First-principles data

## NaScBi2O6 in R3, +1.5% biaxial strain in the (0001) plane
HSE06 results
calculated lowest direct band-gap energy E_dir: 1.635 eV